Simulation summary

Crystal	Space group	System	Method	Result
AlInSb2	P-4m2	-	r2SCAN+rVV10	average In vibrational frequency ω_av 118 1/cm; average Al vibrational frequency ω_av 269 1/cm; average Sb vibrational frequency ω_av 122 1/cm
Cr2CoSeS3	Imm2	300 K	DFT (r2SCAN)	third- to second-order force ratio F_3/F_2 in percent at classical thermal displacements 17; percentage share of four-phonon interactions in the scattering of heat-conducting phonons 4; percentage contribution of tunneling to thermal conductivity 1
Sn2RuNiNb2	I-42d	300 K	DFT (r2SCAN)	third- to second-order force ratio F_3/F_2 in percent at classical thermal displacements 12; percentage share of four-phonon interactions in the scattering of heat-conducting phonons 3; percentage contribution of tunneling to thermal conductivity 3
SnCuLa3S7	P6_3	300 K	DFT (r2SCAN)	phonon frequency below which 50% of the heat is carried for a grain size of 100 nm 40 1/cm; phonon frequency below which 90% of the heat is carried for a grain size of 100 nm 97 1/cm
orthorhombic GaLiS2	-	free carriers (electrons)	HSE06 + spin-orbit coupling	Seebeck coefficient at 600 K and a carrier concentration of 1e+18 cm⁻³ -503 μV K⁻¹; Seebeck coefficient at 600 K and a carrier concentration of 1e+19 cm⁻³ -314 μV K⁻¹; Seebeck coefficient at 600 K and a carrier concentration of 1e+20 cm⁻³ -181 μV K⁻¹; Seebeck coefficient at 600 K and a carrier concentration of 1e+21 cm⁻³ -111 μV K⁻¹
Ga2BaO4	Cmc2_1	-	DFT (r2SCAN)	NLO coefficient d_powder 1.49 pm/V; max. d_SHG (all polarizations parallel) 2.54 pm/V; Miller's ratio 0.124 pm/V
K3SeO4F	I4/mcm	-	DFT (r2SCAN)	highest polar LO phonon frequency 918 1/cm
K2NaYF6	Fm-3m	electrons	r2SCAN + spin-orbit coupling	Seebeck coefficient at room temperature and a carrier concentration of 1e+18 cm⁻³ -420 μV K⁻¹; Seebeck coefficient at room temperature and a carrier concentration of 1e+19 cm⁻³ -227 μV K⁻¹; Seebeck coefficient at room temperature and a carrier concentration of 1e+20 cm⁻³ -76 μV K⁻¹